Simulation summary

| formula | symmetry | method | energy released on N2 uptake [eV per molecule] | first-step gravimetric N2 capacity [%] |
|---|---|---|---|---|
| AuGdGe | P6_3mc, hexagonal | r²SCAN | 2.03 | 2.2 |
| ZnGdGe | P6_3/mmc, hexagonal | r²SCAN | 2.84 | 3.2 |